{"compound": "Pd12SbSc3", "space_group": "P4/mmm", "system": "neutral Pd vacancy (site 5 of 5), 32 atoms per supercell, pure elements as reference", "method": "r²SCAN", "E_f [eV]": 1.3}